Calculated properties

HSE06 gives Ag2Sn(100) (I4/mmm) (7.3 Å thick) a calculated band gap Eg of 0.00 eV.